First-principles data

## reaction Ni(acac)2(g) + 2 SiH2I2(g) → NiSi2(s) + 3 C2H2(g) + 4 CO(g) + 4 H2(g) + 4 HI(g), acac: acetylacetonate
optB88-vdW//rev-vdW-DF2 results
remark: this method missed its lab check, putting depositions too far uphill
electronic reaction energy ΔEr: 14.65 eV
ΔG_rxn (200 °C, each gas at 1 bar): 4.94 eV
ΔG_rxn (300 °C, each gas at 1 bar): 3.25 eV
ΔG_rxn (400 °C, each gas at 1 bar): 1.54 eV

## Cl⁺ fragment ion production via e⁻ + InCl(NH3) → In(NH3) + Cl⁺ + 2e⁻ in the gas phase
r2SCAN-D4//ωB97X-D3(BJ) results
remark: not checked against measurements
thermochemical onset at 0 K: 17.61 eV

## the aqueous conversion of [OsO4(OH)2]²⁻ (distorted octahedral, singlet) to [OsO5]²⁻ (trigonal bipyramidal, singlet), balanced by liquid water
r2SCAN-D4/SMD//B3LYP-D4 with no outer waters results
remark: not checked against measurements
ΔG⦵ at 25 °C: -0.5 kJ/mol

## a free-standing (110) film of 2 cation layers cut from tetragonal (P42/nmc) HfO2, indexed on a 3.6 × 3.6 × 5.2 Å cell, with 2 × (O replaced by 2 F) on each face per 26 Å² cell
r2SCAN+rVV10 results
remark: not checked against measurements; the film left that phase as it relaxed, and what it became depends on the search
layer-averaged cation Bader charge (cation layer 1 from the surface, mean of top and bottom): 2.76 e

## Cl on the Si site at the Si-terminated CoSi2(111)/Si-terminated 3C-SiC(111) coincidence interface, areal solute density 1/1.10 nm⁻², commensurate 9:13 surface cells, θ = 13.9°, ε(SiC) = 1.5%, 1.5%
r²SCAN results
remark: this method missed its lab check; an idealized interface, with no sites tried inside the SiC
effect of solute on work of separation, per solute atom, Rice-Wang (positive = cohesion-enhancing, negative = embrittling), CoSi2-side fracture surface carrying the solute: -2.00 eV
change in Griffith work of interfacial separation due to the solute, per unit area, solute on the CoSi2 free surface after cleavage: -0.29 J/m2

## gas-phase electron-impact dissociative ionization e + TiCl3(OAc) → TiCl2(OAc)⁺ + Cl + 2e
ωB97M-V//ωB97X-D3(BJ) results
remark: not checked against measurements
thermochemical onset at 0 K: 11.15 eV

## polar orthorhombic (Pca21) HfO2 with Sr on 6.25% of the cation sites and compensating vacancies on 3.12% of the O sites, (001) film at -2% biaxial strain, one quasi-random Hf30Sr2O62 cell, single domain, axis 1 the long one and 3 along the polarization as counted from fluorite
r²SCAN results
remark: not checked against measurements
effective piezoelectric coefficient d33,f of a clamped film along the film normal: -1.96 pm/V

## H/Ge(001)-(2×1), H-covered everywhere but the reaction site, reaction Si2H5* → SiH* + SiH4(g) (elimination from an adsorbed fragment; the group's SiH3 leaves with one of its own H atoms) at the two atoms of one dimer (Ge-Si2H5 and Ge-H), A = 2.56 nm² per surface cell
RPBE//r2SCAN+rVV10 results
remark: not checked against measurements
energy change of reaction, final state = separated products: 1.70 eV
ΔEr to the adsorbed product state, prior to desorption: 1.91 eV
energy cost of desorbing the gaseous product from the surface: -0.21 eV

## C at the asymmetric 35.4° grain boundary (1 -4 1)/(-11 -4 5) (Σ27) in fcc Cu, energetically lowest configuration sampled, 9.83 solute atoms per square nanometre
r²SCAN results
remark: not checked against measurements; the solute changed the boundary's structure; a lower structure may exist
mean segregation energy per solute atom from the most favorable site in bulk Cu, negative if bound: -1.48 eV

## cubic Laves phase LaRh2, geometry optimized at the r²SCAN level
r2SCAN + SOC + Boltzmann transport with a constant relaxation time results
remark: the same calculation in r2SCAN missed its lab check on Hall coefficients for a constant mean free path
ordinary Hall coefficient for ωcτ ≪ 1 at 295 K (RH < 0 for electrons): 2.92 ×10⁻¹⁰ m³/C

## dissociation step *Co(PF3)2 → *Co(PF3) + *PF3 on the (100) facet of CoSi terminated by both Co and Si
rev-vdW-DF2 results
remark: this method missed its lab check; a bond is so stretched that an adsorbate may be little more than its pieces; no saddle, as the path falls straight to the products
energy barrier of the proposed pathway from the adsorbed reactant: 0.02 eV

## bare Rh(111), Cl atom (in Cl3Ti; bonded to Ti, and to Rh of the surface; one of 2 alike) of the adsorbed product of the step TiCl4 → TiCl3* + Cl*, coverage 1.01 per nm²
RPBE ΔSCF on r2SCAN+rVV10 geometries results
remark: its lab check passed, but had no case like this; the product may have lower forms
Cl 2p3/2 core-electron binding energy (CEBE) from EF on a scale anchored to one measured line: 198.59 eV

## β-Si3N4 (P63/m, hexagonal), C–C defect pair (C_N–C_Si), charge +2, spin 1/2, on the N site with 3 Si at a mean 1.73 Å, about Cs symmetry, nucleus: C with 2 N at 1.36 Å and 1 C at 1.47 Å, part of the defect, 1.47 Å from the atom with the most spin
r2SCAN on HSE06 geometries results
∫(ρ↑ − ρ↓) dV over the atom's Voronoi cell: -0.006 electrons

## gaseous CrBr4, name: chromium tetrabromide
r2SCAN-D4//ωB97X-D3(BJ) results
remark: not checked against measurements; a ground state's spin is unsure
ionization energy (adiabatic): 9.30 eV

## Si–O bond-breaking reaction in NH3-assisted aqueous hydrolysis of a low-k organosilicate, modeled by the Si(CH3)3-OSiH3 cluster, 3 extra explicit H2O, [etchant] = 1 M, direct route, no adduct
ωB97M-V/SMD//B3LYP-D4 results
remark: this method missed its lab check; the change with temperature is unreliable
effective activation Gibbs energy at 80 °C (maximum rise above the lowest preceding minimum, reactants included): 103.9 kJ/mol
log10 of the per-bond transition state theory rate in s⁻¹ at 80 °C in 1 M etchant: -2.5

## fluorine-terminated (0001) surface of α-quartz SiO2 (9.7 F atoms per nm²), etch step (*O)2SiF2 + HF(g) + NH3(g) → (*O)SiF3 + *OH + NH3(g) (HF breaking the Si-O back bond, with NH3 as the proton's relay), simulation cell of 1.44 nm²
r2SCAN+rVV10 results
new Si-F bond length in the product: 1.58 Å
new O-H bond length in the product: 0.96 Å